[r2SCAN+rVV10] CuInAlTe4 in #17: volume = 31.4 Å³ per atom
[r2SCAN meta-GGA] Zr3Ti3MnSb2 in #189: volume = 19.9 Å³ per atom
[r2SCAN+rVV10] V2MoS6 in P63/mmc: volume = 17.8 Å³ per atom
[r2SCAN+rVV10] In2GeTe4 in P21/m: volume = 32.6 Å³ per atom